DFT results

We ran r2SCAN+rVV10 shifted to the HSE06 gap on ordered LiMg0.5Hg0.5I3 (R3) and found that its n(E ⊥ c) at 589 nm is 2.35 and its refractive index along the c axis at 589 nm is 2.08.
We ran r2SCAN+rVV10 on Ag2BaTeSe4 (I222) and found that its lightness in the CIE L*a*b* color space is 64, its redness (a*) is 5, its b* is 1 and its chroma C* is 5.
We ran r2SCAN meta-GGA on Nb3Cl7 (Cmce) and found that its bulk modulus divided by modulus of rigidity is 1.22, its compressional wave velocity is 3.42 km s⁻¹, its transverse acoustic velocity is 2.14 km s⁻¹, its average elastic wave velocity vm is 2.36 km s⁻¹, its Debye characteristic temperature is 244 K and its κ_min is 0.52 W m-1 K-1.
When K3Na4Hg4 (Immm) is calculated with r2SCAN meta-GGA, the luminous transmittance of a 10 nm thick film is 61 %, the width of the hyperbolic frequency range is 0.00 eV and the average imaginary part of the interband relative permittivity (800–2500 nm) is 27.